DFT results

At the RPBE ΔSCF on r2SCAN+rVV10 geometries level, a surface Cu atom (bonded to 9 Cu, and to C of the adsorbate; 0.2 Å above the adsorbate-free surface's top heavy atom; one of 2 alike) beside intact adsorbed MgCp2 on bare Cu(111) (coverage 1.14 per nm²) (remark: its lab check passed, but had no case like this; partly dissociated, with a bond stretched by over 18%; at best metastable, as a reacted form is lower) shows a Cu 2p3/2 core-level binding energy relative to EF (calibrated against one experimental peak) of 932.57 eV and a XPS chemical shift of Cu 2p3/2 from the substrate component of -0.24 eV.